r²SCAN + spin-orbit coupling run on CuPtGaO4 (space group Imma) finished: valence-band spin splitting = 0.00 meV, valence-band spin-splitting coefficient α = 0.00 eV Å, CB spin splitting = 0.00 meV, conduction-band spin-splitting coefficient α = 0.00 eV Å
r²SCAN + spin-orbit coupling run on BaTiO3 (space group Amm2) finished: valence-band spin splitting = 2 meV, valence-band spin-splitting coefficient α = 0.07 eV Å, CB spin splitting = 0.00 meV
r²SCAN + spin-orbit coupling run on RbGa3S5 (space group P21/c) finished: valence-band spin splitting = 0.00 meV, valence-band spin-splitting coefficient α = 0.00 eV Å, CB spin splitting = 0.00 meV, conduction-band spin-splitting coefficient α = 0.00 eV Å
r²SCAN + spin-orbit coupling run on K2NaInCl4 (space group P2/m) finished: valence-band spin splitting = 0.00 meV, valence-band spin-splitting coefficient α = 0.00 eV Å, CB spin splitting = 0.00 meV, conduction-band spin-splitting coefficient α = 0.00 eV Å